Computed values

Formula; Space group; System; Method; Remark; Result
monoclinic InGaZnO4; P2/m, monoclinic; defect pair of a Sn dopant on a Ga site and Zn on the Ga site, cation-ordered structure, total magnetic moment 1 μB for q = +1 and 0 μB for q = 0; HISS + one-dimensional multiphonon theory with HSE06 coupling; "from an extrapolated curve; near or past the s-wave limit, so it only shows fast capture; such values missed their lab check badly, and real capture can be far faster"; σ_p (direct multiphonon, 300 K, q = 0) 1.1e-14 cm²
monoclinic HfO2; P21/c; C on O's site next to Si on Hf's site, on the O site with 4 Hf neighbours at a mean 2.20 Å, net spin 1 μB at charge +1 and 0 μB at charge 0; HSE06 + one-dimensional multiphonon theory; "it has rearranged away from the named sites; one charge is never the lowest (negative U); other routes probably dominate; such values missed their lab check badly, and real capture can be far faster"; "direct multiphonon electron capture cross-section at 300 K, charge state +1 5.3e-18 cm²; direct multiphonon electron capture cross-section at 150 K, charge state +1 3e-18 cm²; direct multiphonon electron capture cross-section at 450 K, charge state +1 1.1e-17 cm²; nonradiative electron capture coefficient at 300 K, direct multiphonon emission, for a center initially in charge state +1 4.9e-11 cm³/s; E_σ for electron capture near 300 K, initial charge state q = +1 0.04 eV"
diamond cubic Si; Fd-3m, cubic; defect pair of a substitutional Sb impurity and a substitutional Te impurity, net spin moment: 1 μB for charge +2, 0 μB for charge +1; r²SCAN + one-dimensional multiphonon theory with HSE06 coupling; "it has rearranged away from the named sites; the pair isn't bound at some charges; one vibration describes it poorly; such values missed their lab check badly, and real capture can be far faster"; σ_p (direct multiphonon, 300 K, q = +1) 1.9e-17 cm²
tetragonal SrTiO3; I4/mcm, tetragonal; Cd dopant on a Ti site, spin magnetic moments of 1 and 0 μB in charge states +1 and 0, respectively, metastable in charge state 0; r²SCAN + one-dimensional multiphonon theory with HSE06 coupling; "one charge would lose its carrier to a band; depends on the cell's size; may include a distortion of the host itself; other routes probably dominate; such values missed their lab check badly, and real capture can be far faster"; direct multiphonon electron capture cross-section at 300 K, charge state +1 1.9e-19 cm²
hexagonal GaN; -; defect pair of a Sn dopant on a Ga site and a H interstitial, spin magnetic moments of 1 and 0 μB in charge states +1 and 0, respectively, metastable in charge state 0; HSE06 + one-dimensional multiphonon theory; "one charge is never the lowest (negative U); such values missed their lab check badly, and real capture can be far faster"; "σ_p (direct multiphonon, 300 K, q = 0) 7.7e-21 cm²; σ_p (direct multiphonon, 150 K, q = 0) 1.7e-21 cm²; σ_p (direct multiphonon, 450 K, q = 0) 4.4e-20 cm²; hole trapping coefficient at 300 K via direct multiphonon emission, trap charge state 0 prior to capture 7.7e-14 cm³/s; local Arrhenius activation energy of the cross-section for capturing a hole at charge 0, near 300 K 0.09 eV"
cubic C; Fd-3m, cubic; substitutional Cl impurity, net spin moment: 3 μB for charge 0, 2 μB for charge -1; r²SCAN + one-dimensional multiphonon theory with HSE06 coupling; "the spin is unsure; from an extrapolated curve; such values missed their lab check badly, and real capture can be far faster"; direct multiphonon electron capture cross-section at 300 K, charge state 0 6.5e-17 cm²
hexagonal La2O3; P-3m1, trigonal; C dopant on a La site, spin magnetic moments of 1 and 0 μB in charge states 0 and -1, respectively, metastable in charge state 0; HSE06 + one-dimensional multiphonon theory; "it has rearranged away from the named sites; one charge is never the lowest (negative U); one vibration describes it poorly; the host also self-traps holes; other routes probably dominate; such values missed their lab check badly, and real capture can be far faster"; "σ_p (direct multiphonon, 300 K, q = -1) 1.2e-16 cm²; σ_p (direct multiphonon, 150 K, q = -1) 1.1e-16 cm²; σ_p (direct multiphonon, 450 K, q = -1) 1.7e-16 cm²; hole trapping coefficient at 300 K via direct multiphonon emission, trap charge state -1 prior to capture 9.3e-10 cm³/s; local Arrhenius activation energy of the cross-section for capturing a hole at charge -1, near 300 K 0.02 eV"
hexagonal BN; -; C dopant on a B site, net spin moment: 1 μB for charge 0, 0 μB for charge -1; r²SCAN + one-dimensional multiphonon theory with HSE06 coupling; such values missed their lab check badly, and real capture can be far faster; direct multiphonon electron capture cross-section at 300 K, charge state 0 1e-16 cm²
bixbyite In2O3; Ia-3; interstitial H next to interstitial O, net spin 1 μB at charge 0 and 0 μB at charge -1; HSE06 + one-dimensional multiphonon theory; "one charge is never the lowest (negative U); depends on where the coupling is taken; such values missed their lab check badly, and real capture can be far faster"; "direct multiphonon electron capture cross-section at 300 K, charge state 0 1e-16 cm²; direct multiphonon electron capture cross-section at 150 K, charge state 0 1.3e-16 cm²; direct multiphonon electron capture cross-section at 450 K, charge state 0 8.3e-17 cm²; nonradiative electron capture coefficient at 300 K, direct multiphonon emission, for a center initially in charge state 0 2.6e-09 cm³/s; E_σ for electron capture near 300 K, initial charge state q = 0 -0.01 eV"
θ-Al2O3; C2/m; Si on Al's site, on the Al site with 4 O neighbours at a mean 1.77 Å, net spin 1 μB at charge 0 and 0 μB at charge -1; r²SCAN + one-dimensional multiphonon theory with HSE06 coupling; "one charge is never the lowest (negative U); such values missed their lab check badly, and real capture can be far faster"; direct multiphonon electron capture cross-section at 300 K, charge state 0 2.9e-18 cm²
monoclinic ZrO2; P2_1/c, monoclinic; C dopant on an O site, O site type: 3 × Zr at mean 2.09 Å, spin polarization 1 μB at q = +5 and 0 μB at q = +4, metastable minimum used for q = +5; HISS + one-dimensional multiphonon theory with HSE06 coupling; "it has rearranged away from the named sites; one charge is never the lowest (negative U); one vibration describes it poorly; the host also self-traps holes; the repulsion is overstated; such values missed their lab check badly, and real capture can be far faster"; σ_p (direct multiphonon, 300 K, q = +4) 1.4e-23 cm²
zinc-blende GaAs; F-43m; O on As's site next to interstitial H, net spin 1 μB at charge +1 and 0 μB at charge 0, in a metastable form at charge 0; HISS + one-dimensional multiphonon theory with HSE06 coupling; "one charge is never the lowest (negative U); it has rearranged away from the named sites; one vibration describes it poorly; such values missed their lab check badly, and real capture can be far faster"; σ_p (direct multiphonon, 300 K, q = 0) 4.9e-15 cm²
rhombohedral LaAlO3; R-3c; vanadium (V, which isn't a vacancy) on Al's site, net spin 1 μB at charge +1 and 2 μB at charge 0; DD-r²SCAN + one-dimensional multiphonon theory with HSE06 coupling; "the carrier changes its orbital on the way; from an extrapolated curve; depends on where the coupling is taken; such values missed their lab check badly, and real capture can be far faster"; σ_p (direct multiphonon, 300 K, q = 0) 7.7e-23 cm²
cubic ZnS; -; vacant S site, net spin moment: 1 μB for charge -1, 0 μB for charge -2; HSE06 + one-dimensional multiphonon theory; "other routes probably dominate; such values missed their lab check badly, and real capture can be far faster"; "direct multiphonon electron capture cross-section at 300 K, charge state -1 1.4e-20 cm²; direct multiphonon electron capture cross-section at 150 K, charge state -1 1.4e-21 cm²; direct multiphonon electron capture cross-section at 450 K, charge state -1 3.5e-20 cm²; nonradiative electron capture coefficient at 300 K, direct multiphonon emission, for a center initially in charge state -1 3.8e-13 cm³/s; E_σ for electron capture near 300 K, initial charge state q = -1 0.07 eV"
wurtzite ZnO; -; defect pair of an In dopant on a Zn site and a vacant Zn site, net spin moment: 1 μB for charge 0, 0 μB for charge -1; HISS + one-dimensional multiphonon theory with HSE06 coupling; "from an extrapolated curve; near or past the s-wave limit, so it only shows fast capture; depends on where the coupling is taken; such values missed their lab check badly, and real capture can be far faster"; σ_p (direct multiphonon, 300 K, q = -1) 1.5e-13 cm²
β-Si3N4; P6_3/m, hexagonal; defect pair of a vacant Si site and a H interstitial, spin magnetic moments of 0 and 1 μB in charge states +1 and 0, respectively, metastable in charge state 0; HISS + one-dimensional multiphonon theory with HSE06 coupling; "the same atoms are lower as another defect; such values missed their lab check badly, and real capture can be far faster"; σ_p (direct multiphonon, 300 K, q = 0) 2.8e-16 cm²